transition-state theory on r2SCAN+rVV10 run on dehydrated amorphous SiO2 with 1.4 free OH groups per nm² and strained, exposed Si atoms, GeCl4 adsorbed, 1.45 nm² surface unit cell (remark: not checked against measurements; one patch of a glass that a learned potential made; the slab has a lower form) finished: Arrhenius activation energy Ea,des for desorption of the intact molecule, T = 250 °C = 0.46 eV, base-10 logarithm of the Arrhenius A factor for non-dissociative desorption in s⁻¹ at 250 °C = 16.0, lg(k_des/s⁻¹), molecular desorption, T = 150 °C = 10.5, lg(k_des/s⁻¹), molecular desorption, T = 250 °C = 11.6, lg(k_des/s⁻¹), molecular desorption, T = 350 °C = 12.3, lg(k_des/s⁻¹), molecular desorption, T = 450 °C = 12.7
transition-state theory on HSE06-D3(BJ)//r2SCAN+rVV10 run on a-Al2O3 (7.2 OH/nm²), bis(ethylbenzene)molybdenum adsorbed on a full inhibitor layer of ethanol (bound by EtOH + OH* → C2H5O* + H2O; 5.4 per nm²), less one molecule per cell,, 1.11 nm² surface unit cell (remark: not checked against measurements; crowded by its periodic images; one patch of a glass that a learned potential made; the slab has a lower form; with estimated vibrations) finished: Arrhenius activation energy Ea,des for desorption of the intact molecule, T = 250 °C = 0.88 eV, lg(k_des/s⁻¹), molecular desorption, T = 150 °C = 7.9, lg(k_des/s⁻¹), molecular desorption, T = 250 °C = 9.9, lg(k_des/s⁻¹), molecular desorption, T = 350 °C = 11.3
transition-state theory on r2SCAN+rVV10 run on clean W(110), tetrakis(dimethylamido)hafnium adsorbed on a full inhibitor layer of trimethoxy(phenyl)silane (bound by SiPh(OMe)3 → SiC9H13O3* + ½ H2; 1.3 per nm²), less one molecule per cell,, 1.48 nm² surface unit cell (remark: not checked against measurements; with estimated vibrations) finished: Arrhenius activation energy Ea,des for desorption of the intact molecule, T = 250 °C = 2.93 eV, base-10 logarithm of the Arrhenius A factor for non-dissociative desorption in s⁻¹ at 250 °C = 23.7, lg(k_des/s⁻¹), molecular desorption, T = 150 °C = -11.2, lg(k_des/s⁻¹), molecular desorption, T = 250 °C = -4.5, lg(k_des/s⁻¹), molecular desorption, T = 350 °C = 0.0
transition-state theory on r2SCAN+rVV10 run on amorphous Si3N4 surface with 4.3 NH2 nm⁻² and 4.3 NH nm⁻², imidazole adsorbed, 1.16 nm² surface unit cell (remark: not checked against measurements; one patch of a glass that a learned potential made; the slab has a lower form) finished: Arrhenius activation energy Ea,des for desorption of the intact molecule, T = 250 °C = 0.85 eV, base-10 logarithm of the Arrhenius A factor for non-dissociative desorption in s⁻¹ at 250 °C = 17.1, lg(k_des/s⁻¹), molecular desorption, T = 150 °C = 7.0, lg(k_des/s⁻¹), molecular desorption, T = 250 °C = 9.0, lg(k_des/s⁻¹), molecular desorption, T = 350 °C = 10.3, lg(k_des/s⁻¹), molecular desorption, T = 450 °C = 11.2